{"formula": "amorphous SiO2 with 4.1×10¹⁴ OH/cm²", "case": "reaction O-H* + ZrCl4 → O-ZrCl3* + HCl, surface cell area 1.45 nm², p = 10 Pa", "xc": "transition-state theory on optB88-vdW//r2SCAN+rVV10", "remark": "r2SCAN+rVV10 missed its lab check on sticking probabilities; one patch of a glass that a learned potential made; the slab has a lower form", "Arrhenius activation energy of the reaction from the adsorbed state (250 °C) [eV]": 0.48, "log10 of the rate constant of the reaction from the adsorbed state in s⁻¹ (250 °C)": 8.0, "log10 of the reverse rate constant in s⁻¹ (250 °C)": 9.4, "log10 of the reaction probability per collision (250 °C)": 0.0}
{"formula": "amorphous HfO2 with 6.7 OH per nm²", "case": "reaction [C6H13S]* + Hf(NMe2)4 → NMe2* + [C6H13S]Hf(NMe2)3 (Hf(NMe2)4 = tetrakis(dimethylamido)hafnium) at a full inhibitor layer of hexanethiol (bound by HexSH + OH* → C6H13S* + H2O; 4.2 per nm²), less one molecule per cell,, 1.19 nm² cell, gas at 10 Pa", "xc": "transition-state theory on optB88-vdW//r2SCAN+rVV10", "remark": "not checked against measurements; from a constrained structure, not a true saddle; one patch of a glass that a learned potential made; the constraint may raise the top; with estimated vibrations", "Arrhenius activation energy of the reaction from the adsorbed state (250 °C) [eV]": 1.28, "log10 of the rate constant of the reaction from the adsorbed state in s⁻¹ (250 °C)": -2.8, "log10 of the reaction probability per collision (250 °C)": -12.4}
{"formula": "bare (110) face of molybdenum", "case": "reaction Ru(EtCp)2 → C14H17Ru* + H* (by C-H scission; Ru(EtCp)2 = bis(ethylcyclopentadienyl)ruthenium) at a full inhibitor layer of aniline (bound by aniline → C6H6N* + ½ H2; 2.6 per nm²), less one molecule per cell,, surface cell area 1.54 nm², p = 10 Pa", "xc": "transition-state theory on r2SCAN+rVV10", "remark": "not checked against measurements; with estimated vibrations", "Arrhenius activation energy of the reaction from the adsorbed state (250 °C) [eV]": 0.11, "log10 of the prefactor of the reaction from the adsorbed state in s⁻¹ (250 °C)": 13.1, "log10 of the rate constant of the reaction from the adsorbed state in s⁻¹ (250 °C)": 12.0, "log10 of the reverse rate constant in s⁻¹ (250 °C)": 2.2, "log10 of the reaction probability per collision (250 °C)": 0.0}
{"formula": "bare (0001) face of ruthenium", "case": "reaction Hf(NMe2)4 → C8H23HfN4* + H* (by C-H scission; Hf(NMe2)4 = tetrakis(dimethylamido)hafnium) at a full inhibitor layer of acetic acid (bound by AcOH → C2H3O2* + ½ H2; 7.6 per nm²), less one molecule per cell,, surface cell area 1.57 nm², p = 10 Pa", "xc": "transition-state theory on optB88-vdW//r2SCAN+rVV10", "remark": "not checked against measurements; an unconfirmed saddle; with estimated vibrations", "Arrhenius activation energy of the reaction from the adsorbed state (250 °C) [eV]": 0.91, "log10 of the rate constant of the reaction from the adsorbed state in s⁻¹ (250 °C)": -0.1, "log10 of the reaction probability per collision (250 °C)": -12.7}
{"formula": "model native oxide of Cu: Cu2O(100), bridging OH coverage 5.6 per nm²", "case": "reaction O-H* + Hf(OtBu)4 → O-Hf(OtBu)3* + tBuOH (Hf(OtBu)4 = tetrakis(tert-butoxo)hafnium), surface cell area 1.43 nm², p = 10 Pa", "xc": "transition-state theory on optB88-vdW//r2SCAN+rVV10", "remark": "r2SCAN+rVV10 missed its lab check on sticking probabilities; crowded by its periodic images; includes a rearrangement of the surface", "Arrhenius activation energy of the reaction from the adsorbed state (250 °C) [eV]": 0.27, "log10 of the rate constant of the reaction from the adsorbed state in s⁻¹ (250 °C)": 10.7}
{"formula": "bare (110) face of tungsten", "case": "reaction WOCl4 → WOCl3* + Cl* at a full inhibitor layer of butanethiol (bound by BuSH → C4H9* + S* + ½ H2; 2.7 per nm²), surface cell area 1.48 nm², p = 10 Pa", "xc": "transition-state theory on optB88-vdW//r2SCAN+rVV10", "remark": "not checked against measurements; an unconfirmed saddle; each molecule is taken to wait as the bound ion; the adsorbed precursor is ionized, so this holds only at about one per cell; the inhibitors move aside, over an unknown barrier; the top may be a constrained point on the way into the layer; with estimated vibrations", "Arrhenius activation energy of the reaction from the adsorbed state (400 °C) [eV]": 0.63, "log10 of the rate constant of the reaction from the adsorbed state in s⁻¹ (400 °C)": 7.5, "log10 of the forward rate per site in s⁻¹, ignoring the reverse reaction (400 °C)": 4.0}
{"formula": "amorphous Al2O3 with 7.2 OH per nm²", "case": "reaction O-H* + MoO2Cl2 → O-MoO2Cl* + HCl at a full inhibitor layer of aniline (bound by aniline + OH* → C6H6N* + H2O; 4.5 per nm²), less one molecule per cell,, 1.11 nm² cell, gas at 10 Pa", "xc": "transition-state theory on rev-vdW-DF2//r2SCAN+rVV10", "remark": "not checked against measurements; from a constrained structure, not a true saddle; one patch of a glass that a learned potential made; the slab has a lower form; with estimated vibrations", "Arrhenius activation energy of the reaction from the adsorbed state (400 °C) [eV]": 0.58, "log10 of the rate constant of the reaction from the adsorbed state in s⁻¹ (400 °C)": 8.9, "log10 of the reaction probability per collision (400 °C)": -6.3}
{"formula": "amorphous Si3N4 with surface densities of 4.3 NH2 and 4.3 NH per nm²", "case": "reaction Mo(CO)6 → Mo(CO)5* + CO at a full inhibitor layer of 2,2,6,6-tetramethyl-3,5-heptanedione (enol) (bound by Hthd + NH2* → C11H19O2* + NH3; 1.7 per nm²), less one molecule per cell,, surface cell area 1.16 nm², p = 10 Pa", "xc": "transition-state theory on ωB97M-V//r2SCAN+rVV10", "remark": "not checked against measurements; its edge-sharing tetrahedra may be unusually reactive; one patch of a glass that a learned potential made; the reference layer relaxed to a lower form; the slab has a lower form; with estimated vibrations", "Arrhenius activation energy of the reaction from the adsorbed state (250 °C) [eV]": 1.18, "log10 of the rate constant of the reaction from the adsorbed state in s⁻¹ (250 °C)": 0.8, "log10 of the reverse rate constant in s⁻¹ (250 °C)": 8.3, "log10 of the reaction probability per collision (250 °C)": -9.6}
{"formula": "bare TiN(100) surface", "case": "reaction [C4H9S]* + ZrCl4 → Cl* + [C4H9S]ZrCl3* at a full inhibitor layer of butanethiol (bound by BuSH → C4H9S* + ½ H2; 5.6 per nm²), less one molecule per cell,, surface cell area 1.78 nm², p = 10 Pa", "xc": "transition-state theory on rev-vdW-DF2//r2SCAN+rVV10", "remark": "not checked against measurements; from a constrained structure, not a true saddle; its electronic state is in doubt; the reference layer relaxed to a lower form; with estimated vibrations", "Arrhenius activation energy of the reaction from the adsorbed state (250 °C) [eV]": 1.21, "log10 of the rate constant of the reaction from the adsorbed state in s⁻¹ (250 °C)": -0.5}